According to BLYP, Mg₃HfPd₄ (space group No. 123) has a computed band gap of 0.0 eV. According to GGA-PBEsol, Cs₃TaS₂Se₂ (space group No. 42) ((001) in-plane biaxial strain of +1%) (remark: without LO-TO splitting) has a top optical phonon of 427 cm⁻¹.